Calculated properties

HfZrSn2S8 (C2/m, no. 12) (+1% strain along [010], no Poisson relaxation) was studied in DFT-PBE (remark: doubtful: the gap is so narrow that the bands may be inverted), where its electron effective mass equals 0.18 electron masses.